DFT results

HSE06 gives a pair made of a niobium-on-zirconium substitution and a lanthanum-on-zirconium substitution in monoclinic ZrO2 in P2_1/c, #14 (charge -1, spin 1/2, about C1 symmetry, nucleus: Zr with 7 O at 2.06 to 2.27 Å, 3.4 Å from the atom with the most spin) (remark: hardly checked against measurements for such a metal; the isotropic part is numerically unsure by about 3 MHz; the isotropic part lacks core polarization) a principal ⁹¹Zr hyperfine value (smallest in size) of -9.77 MHz, a principal ⁹¹Zr hyperfine value (middle in size) of -10.8 MHz and a principal ⁹¹Zr hyperfine value (largest in size) of -11.8 MHz.